* NbGaAl2 [I-4m2]: r2SCAN net magnetization 0.00 μ_B/atom